| Compound | Method | Shortest interatomic distance to W at the equilibrium adsorption site (lowest in energy) [Å] | Perpendicular height over the clean surface's highest atom, in the most favorable site [Å] | Atoms-in-molecules (AIM) charge at the lowest-energy site [e] | Absolute Hirshfeld spin moment of the adatom at its most stable site [μ_B] |
|---|---|---|---|---|---|
| gold adatom on tungsten (110) | r²SCAN+rVV10 | 2.68 | 2.10 | -0.55 | 0.00 |